AlF5Mg (C2/c, No. 15), (10-1) slab by DFT-r2SCAN -> E_surf 0.6 J m⁻²
Ba2CuS3 (Immm, No. 71), (110) slab by r2SCAN+rVV10 -> E_surf 0.6 J m⁻²